First-principles data

Ta6NiRh in Pm-3 was studied in r2SCAN, where its ΔHf equals -0.2 eV atom⁻¹. Hf2GeTe2 in R-3m was studied in r2SCAN, where its ΔHf equals -0.9 eV atom⁻¹. Within r2SCAN+rVV10, K2ZnO2 in Ibam is found to have a ΔHf of -1.5 eV atom⁻¹. Within HSE06, Ba3Zn2(BO3)3F in Pnma is found to have a ΔHf of -2.7 eV atom⁻¹. Within r2SCAN+rVV10, RbCdBrCl2 in P4/mbm is found to have a ΔHf of -1.7 eV atom⁻¹. Within r2SCAN, olivine-type CaYGaO4 in Pnma is found to have a ΔHf of -3.1 eV atom⁻¹. Within r2SCAN, InAlO3 in P63/mmc is found to have a ΔHf of -2.5 eV atom⁻¹. Within r2SCANh, BiCu24As7S32 in P-42m is found to have a ΔHf of -0.3 eV atom⁻¹. Within PBEsol, ScCoSi in Pnma is found to have a ΔHf of -0.9 eV atom⁻¹. Within r2SCAN, Zr2RhB5 in R-3m is found to have a ΔHf of -0.8 eV atom⁻¹. Cu2CdGeSe2S2 in C2 was studied in r2SCAN+rVV10, where its ΔHf equals -0.5 eV atom⁻¹. Within r2SCAN, FeCo2Si3 in Pnma is found to have a ΔHf of -0.3 eV atom⁻¹. HgS5 in P-4b2 was studied in r2SCAN+rVV10, where its ΔHf equals 0.1 eV atom⁻¹. Within r2SCAN, Be5Ge2Si3N10 in C222 is found to have a ΔHf of -1.1 eV atom⁻¹. Within r2SCAN, pentavanadium trisilicide in I4/mcm is found to have a ΔHf of -0.6 eV atom⁻¹. When it is measured, the formation enthalpy is -462.2 kJ/mol (tetragonal). Ca2DyNbO6 in Pc was studied in r2SCAN, where its ΔHf equals -3.4 eV atom⁻¹. Within r2SCANh, CaZn15S16 in Pm is found to have a ΔHf of -1.1 eV atom⁻¹. Within r2SCAN+rVV10, Ag14Te in P4/nmm is found to have a ΔHf of 0.0 eV atom⁻¹. L12 ZrRh3 in Pm-3m was studied in r2SCAN, where its ΔHf equals -0.7 eV atom⁻¹. Within r2SCAN, HfMo6S8 in R-3 is found to have a ΔHf of -0.9 eV atom⁻¹. Na2SiO3 in Pnma was studied in r2SCAN, where its ΔHf equals -2.6 eV atom⁻¹. Experimentally, Na2SiO3 (Cmc21) has a formation enthalpy of -1520 kJ/mol (298 K). Within r2SCAN+rVV10, NaLiMgSnSe4 in P21 is found to have a ΔHf of -1.1 eV atom⁻¹. Within r2SCAN, RbBa7Hf8N16 in Amm2 is found to have a ΔHf of -1.5 eV atom⁻¹. CaPd5Te2 in I4/mmm was studied in PBEsol, where its ΔHf equals -0.3 eV atom⁻¹. KSiTe2 in Fmm2 was studied in r2SCAN, where its ΔHf equals -0.6 eV atom⁻¹. Within r2SCAN, L12 MnPt3 in Pm-3m is found to have a ΔHf of -0.5 eV atom⁻¹. Within r2SCAN, Zr2O3(TeO3) in P21 is found to have a ΔHf of -2.8 eV atom⁻¹. ZnAlCrS4 in Imma was studied in r2SCAN, where its ΔHf equals -1.1 eV atom⁻¹. La2GeSe in I41/amd was studied in r2SCAN, where its ΔHf equals -1.7 eV atom⁻¹. Within r2SCAN, Sc5Os4Ga in Cmmm is found to have a ΔHf of -0.5 eV atom⁻¹. Within r2SCAN, K2TaWO6 in Fm-3m is found to have a ΔHf of -2.6 eV atom⁻¹. Within r2SCAN, MgRuSn in Cmcm is found to have a ΔHf of -0.2 eV atom⁻¹.